Simulation summary

Q: What does GGA-PBEsol give for BaAg<sub>2</sub>In in R-3m, #166?
A: The formation energy per atom is -0.26 eV per atom.

Q: What does SCAN give for Pb<sub>2</sub>CdSn<sub>2</sub>Te<sub>5</sub> in P4mm, #99 (remark: doubtful: it includes the strain energy of another functional's geometry)?
A: The formation energy per atom is -0.14 eV per atom.